First-principles data

lead zirconium tin oxide (Pb₃Zr₂SnO₉) (space group Pm) by GGA-PBEsol => volume 14.3 A^3/atom
Al2NI (space group P-6m2) by vdW-DF => volume 22.8 A^3/atom